First-principles data

Task: estimate the r²SCAN+SOC result for n-type conduction in tetragonal Al3CuAs2Se2 (#115).
Answer: thermopower S with 1e+18 carriers/cm³ at 300 K -494 μV/K, thermopower S with 1e+19 carriers/cm³ at 300 K -299 μV/K, thermopower S with 1e+20 carriers/cm³ at 300 K -125 μV/K and thermopower S with 1e+21 carriers/cm³ at 300 K -33 μV/K

Task: estimate the r²SCAN+SOC result for holes in zircon-type ScPO4 (I41/amd).
Answer: thermopower S with 1e+18 carriers/cm³ at 300 K 647 μV/K, thermopower S with 1e+19 carriers/cm³ at 300 K 449 μV/K, thermopower S with 1e+20 carriers/cm³ at 300 K 254 μV/K and thermopower S with 1e+21 carriers/cm³ at 300 K 93 μV/K

Q: What does HSE06+SOC give for n-type conduction in trigonal calcium carbonate (#150)?
A: The thermopower S with 1e+18 carriers/cm³ at 300 K is -556 μV/K, the thermopower S with 1e+19 carriers/cm³ at 300 K is -359 μV/K, the thermopower S with 1e+20 carriers/cm³ at 300 K is -176 μV/K and the thermopower S with 1e+21 carriers/cm³ at 300 K is -68 μV/K.

Task: estimate the r²SCAN+SOC result for p-type carriers in tetragonal InCuGeSe4 (#82) (remark: The undoped crystal's own electrons and holes change the coefficient by 10 μV/K or more up to 10¹⁸ per cm³ at 900 K, and the second set's often at heavier doping and lower temperature too. Those values hang on the gap, and on giving electrons and holes the same relaxation time. r2SCAN usually makes a gap too narrow. HSE06 gives these bands a gap of 1.64 eV).
Answer: thermopower S with 1e+18 carriers/cm³ at 300 K 495 μV/K, thermopower S with 1e+19 carriers/cm³ at 300 K 310 μV/K, thermopower S with 1e+20 carriers/cm³ at 300 K 174 μV/K and thermopower S with 1e+21 carriers/cm³ at 300 K 88 μV/K